Calculated properties

According to DFT (r2SCAN), LaMgPd₅P₂ (space group P4/mmm, no. 123) has a volume of 16.4 Å³/atom.